Computed values

ZrSnPtS6 (space group Cm, monoclinic), neutral tin vacancy (V_Sn), 36-atom supercell, referenced to the pure elements
functional: r²SCAN
remark: doubtful: it includes the strain energy of another functional's geometry
formation energy: 3.93 eV

ordered Cd0.875Hg0.125Se0.875Te0.125 (space group P3m1, trigonal), neutral interstitial hydrogen (H_i), 48-atom supercell, referenced to the pure elements
functional: r²SCAN
remark: doubtful
formation energy: 1.87 eV

TiPt9Cu2 (space group P4/mmm, tetragonal), neutral platinum vacancy (V_Pt) (site 4 of 4), 48-atom supercell, referenced to the pure elements
functional: GGA-PBEsol
formation energy: 1.85 eV

Sc8C3N (space group R-3m, rhombohedral), neutral carbon vacancy (V_C), 24-atom supercell, referenced to the pure elements
functional: HSE06
remark: doubtful: it includes the strain energy of another functional's geometry
formation energy: 2.40 eV

Ni3Cu (space group I4/mmm, tetragonal), neutral nickel vacancy (V_Ni) (site 3 of 3), supercell size: 32 atoms, chemical potential limit: Ni-rich
functional: r2SCAN+rVV10
remark: doubtful: it includes the strain energy of another functional's geometry
formation energy: 1.67 eV

MnSe (space group I-4m2), neutral Se interstitial, 32-atom cell, Se-rich
functional: PET-OMat-S (machine-learned potential)
remark: doubtful
formation energy: 0.95 eV

ordered Mg0.4Hg0.4Zn0.2S (space group Cm, monoclinic), neutral sulfur vacancy (V_S) (next to 1 Hg, 1 Mg and 2 Zn), 30-atom supercell, referenced to the pure elements
functional: LDA
remark: doubtful: it includes the strain energy of another functional's geometry
formation energy: 2.82 eV

Na2RhF6 (space group P-31m, trigonal), neutral native sodium interstitial (Na_i), 27-atom supercell, referenced to the pure elements
functional: GGA-PBEsol
remark: doubtful
formation energy: -3.71 eV

ScRhCuSi2 (space group I-4m2), neutral Cu-on-Rh antisite, 25-atom cell, from the pure elements
functional: r2SCAN+rVV10
formation energy: 1.09 eV

Sn2Si5C (space group Pm, monoclinic), neutral antisite tin on the silicon sublattice (Sn_Si) (site 4 of 5), 32-atom supercell, referenced to the pure elements
functional: r²SCAN
formation energy: -0.75 eV

La2Ir3NiP4 (space group P-4m2), neutral La vacancy, 40-atom cell, from the pure elements
functional: vdW-DF-C09
remark: doubtful: it includes the strain energy of another functional's geometry
formation energy: 5.73 eV

Mo2Rh5Co (space group Amm2, orthorhombic), neutral molybdenum vacancy (V_Mo) (site 2 of 2), 32-atom supercell, referenced to the pure elements
functional: HSE06
remark: doubtful: it includes the strain energy of another functional's geometry
formation energy: 2.39 eV